HSE06 (partly with r2SCAN force constants) + T-matrix and Boltzmann transport gives Ir on Zn's site in ZnInGaO4 (space group R3m) (ordered model, charge +3, no free-carrier scattering, 1e20 defects/cm³) (remark: the same calculation in r2SCAN missed its lab check on dopants that give free carriers; the defect's scattering is probably a little low; the real, disordered material conducts heat much less well) a mean phonon-defect scattering rate (0.5 THz) of 0.061 ns⁻¹, a mean phonon-defect scattering rate (1 THz) of 1.3 ns⁻¹, a mean phonon-defect scattering rate (1.5 THz) of 10 ns⁻¹, a mean phonon-defect scattering rate (2 THz) of 67 ns⁻¹, a mean phonon-defect scattering rate (3 THz) of 98 ns⁻¹ and a mean phonon-defect scattering rate (4 THz) of 140 ns⁻¹.